First-principles data

In2Ti [P4/mmm, no. 123] by r2SCAN -> field gradient Vzz (Ti) -0.09 ×10²¹ V/m², field gradient's asymmetry (Ti) 0.00, quadrupole coupling size (Ti) 0.528 MHz, highest NQR line (Ti) 0.113 MHz, field gradient Vzz (In) -9.91 ×10²¹ V/m², field gradient's asymmetry (In) 0.00
AlGaMg4 [Amm2, no. 38] by r2SCAN -> resistivity times mean free path along worst axis 10.2 ×10⁻¹⁶ Ω m²
nickel(II) metaborate (NiB2O4) [I-42d, no. 122] by r2SCAN+U -> volume 9.0 Å³/atom
Tl2NiI6 [C2/m] by r2SCAN+U+rVV10 -> nearest neighbours (Ni–I) 2.66 Å, nearest neighbours (Tl–I) 3.55 Å